* Co2HfSi2 [I4/mmm], +3.6% shear strain between [100] and [001]: DFT-r2SCAN (remark: without LO-TO splitting) maximum zone-center phonon frequency (no LO-TO splitting) 535 1/cm
* HgPbZn3S3Te2 [Cm]: DFT-PBEsol enthalpy of formation -0.4 eV/atom
* Rb2NbO3F [I4mm]: r2SCAN+D3(BJ)-ATM (remark: doubtful) me* 0.46 m0
* BaGe2 [P-3m1]: DFT (LDA) density of electronic states g(E) within roughly 0.2 eV on either side of the Fermi level 0.107 states/eV per atom
* NaLuO2 [P63/mmc], +2% uniaxial strain along [1-100]: DFT-PBEsol lowest optical phonon frequency at Γ (imaginary shown as negative) 29.05 1/cm, average high-frequency dielectric constant 3.733, long-wavelength index of refraction (isotropic average) 1.932
* Ga2Sc2BN5 [Imm2], on the lattice of Ga2Al2BN5: MACE-MPA-0 (machine-learned potential) lowest optical phonon frequency at Γ (imaginary shown as negative) -70.68 1/cm
* Ge2S3 [R-3], +2% uniaxial strain along [0001], other dimensions held: rVV10 E_strained − E_unstrained 0.784 meV/atom, applied uniaxial stress (σ > 0 for tension) 0.557 GPa
* MgVGe [P4/nmm], at 4 GPa: DFT-HSE06 (remark: without LO-TO splitting) maximum zone-center phonon frequency (no LO-TO splitting) 316 1/cm
* Ti7GaN2 [Fm-3m]: DFT-PBEsol lowest optical phonon frequency at Γ (imaginary shown as negative) 76.67 1/cm
* TiPtSi [P63mc]: DFT (LDA) polycrystalline shear wave velocity 2.724 km s⁻¹, ΘD (elastic) 370.5 K
* GaAl3As3Sb [P3m1], -2.4% biaxial strain in the (0001) plane: PET-MAD-S 1.6 (machine-learned potential) (remark: without LO-TO splitting) maximum zone-center phonon frequency (no LO-TO splitting) 384 1/cm
* Pt2PdAl [Fmmm]: r2SCAN+SOC enthalpy of formation -0.7 eV/atom